SiH2OCH(CH3)2 adsorbed on Si-terminated C49-TiSi2(021) (axes a < c < b) by rev-vdW-DF2 -> net adsorbate charge (Bader partitioning of the electron density) -0.07 e, adsorption-induced work function change at a coverage of one adsorbate per 1.36 nm² -0.32 eV, highest harmonic vibrational frequency of the adsorbate 3021 1/cm
rutile GeO2, B_i defect, lowest-energy state along the hop path by DFT (PBEsol) (remark: not checked against measurements) -> lowest principal value of the elastic dipole tensor for q = +3, EF = E_VBM (positive = expansive) 12.8 eV, intermediate principal component of the defect elastic dipole in charge state +3, Fermi energy at the valence-band maximum, positive for a defect that expands the host 12.8 eV, most positive principal value of the elastic dipole tensor for charge state +3, Fermi level pinned at the VBM (positive for an expansive defect) 14.6 eV